Computed values

formula, case, functional, remark, result
"HfO2 in the tetragonal P42/nmc structure with La replacing 6.25% of the cations, charge-balanced by vacancies on 1.56% of the O sites", "Hf30La2O63 SQS supercell, one configuration, matched to the polar phase's (001) plane at -2% biaxial strain, own lowest-energy orientation", GGA-PBEsol, "not checked against measurements; the tetragonal cell is distorted, and is tetragonal only on average", computed VBM–CBM gap (counting any defect levels) 4.18 eV
polar orthorhombic (Pca21) Hf0.5Zr0.5O2 with Ca on 3.12% of the cation sites and compensating vacancies on 1.56% of the O sites, "(111) film at +2% biaxial strain, one quasi-random Zr16Hf15CaO63 cell, uniform polarization reversal through the tetragonal structure", HSE06 on r2SCAN+rVV10 geometries, "the tetragonal structure is no minimum here, so the path may pass by others", computed VBM–CBM gap (at the transition state) 5.48 eV